Computed values

When SrSiF6 [R-3] is calculated with PBEsol (remark: doubtful: it relaxed to a cell whose proportions differ from the given one's by over 8%), the total (electronic + ionic) dielectric constant is 4.7. When B2 LaIn is calculated with PBEsol, the average volume per atom is 29.5 A^3/atom. When Ba2LaNbO6 [I4/m] (+1.6% uniaxial strain along [100]) is calculated with PBEsol, the lowest optical phonon frequency at Γ (imaginary shown as negative) is -69.88 cm^-1. When GeSi5 [P3m1] ((0001)-plane biaxial strain: -2.25%) is calculated with PBEsol, the E(ε) − E(0) is 14.15 meV/atom and the mean in-plane stress σ∥ (positive = tensile) is -5.090 GPa. When Mg3Cd [Fm-3m] (lattice parameters set to Mg3Nd values) is calculated with PBEsol+SOC, the N(E) within ~0.2 eV of EF is 0.425 states/eV per atom. We ran r2SCAN+D3(BJ)-ATM on ZrWSn2S8 [C2/m] and found that its E_f is -0.85 eV/atom. We ran HSE06 on ZnAu [R-3m] (1/1 SL) and found that its N(E) within ~0.4 eV of EF is 0.251 states/eV per atom. We ran PET-MAD-S 1.6 (machine-learned potential) on Cs2PbCl2At2 [I4/mmm] and found that its average volume per atom is 45.7 A^3/atom. When Na2BaSrSb2 [P-4m2] is calculated with PBEsol, the total (electronic + ionic) dielectric constant is 10.7. We ran r2SCAN on Ga2Al2N3As [P3m1] (under 5 GPa pressure) and found that its lowest optical phonon frequency at Γ (imaginary shown as negative) is 49.74 cm^-1. We ran HSE06 on SrCa2NP [P4/mmm] and found that its average volume per atom is 22.4 A^3/atom. When RbLiMgCl4 [I4mm] is calculated with PET-OMat-S (machine-learned potential), the average volume per atom is 28.5 A^3/atom. When PbSi3Ge4 [R3m] (-2.25% biaxial strain in the (0001) plane) is calculated with HSE06, the average volume per atom is 22.8 A^3/atom. When KNaO6At2 [R3] is calculated with LDA (remark: doubtful: the gap is so narrow that the bands may be crossed or inverted), the calculated bandgap is 0.12 eV. When MnPdO4 [P-1] is calculated with r2SCAN (remark: doubtful: it includes the strain energy of another functional's geometry), the E_f is -1.17 eV/atom. We ran HSE06 on ZrNbAl6 [C2/m] (remark: doubtful: it includes the strain energy of another functional's geometry) and found that its E_f is -0.51 eV/atom. We ran r2SCAN on monoclinic Cu2GeS3 ((001)-plane biaxial strain: +1.5%) (remark: without LO-TO splitting) and found that its highest-frequency Γ mode without LO–TO splitting is 384 cm^-1. When SrIrGe2 [R-3m] (under biaxial strain of +2.25% in the (0001) plane, other dimensions fixed) is calculated with PET-OMAD-S (machine-learned potential), the lowest optical phonon frequency at Γ (imaginary shown as negative) is 65.14 cm^-1. We ran r2SCAN on Cs3K2AuSb2 [R-3m] ((0001)-plane biaxial strain: +2.4%) and found that its lowest optical phonon frequency at Γ (imaginary shown as negative) is 30.60 cm^-1, its ⟨ε∞⟩ is 6.231 and its mean long-wavelength refractive index is 2.496. When NbWVO9 [P3m1] is calculated with PET-OMat-S (machine-learned potential), the average volume per atom is 14.5 A^3/atom. When CdGa2Te2Se2 [C2] is calculated with PBEsol, the calculated bandgap is 1.03 eV. We ran HSEsol on Ta2Pb [I4/mmm] and found that its second-order elastic constant C13 is 114.3 GPa, its second-order elastic constant C33 is 291.8 GPa, its second-order elastic constant C44 is 99.69 GPa, its Poisson's ratio νH in the Hill approximation is 0.279, its longitudinal wave speed cL in a polycrystal is 4.263 km/s and its shear sound speed (polycrystalline) is 2.362 km/s. We ran BEEF-vdW on V2MoZn [Immm] and found that its N(E) within ~0.4 eV of EF is 1.032 states/eV per atom. We ran HSE06 on NiWF6 [R-3] and found that its net spin moment is 0.00 μ_B/atom.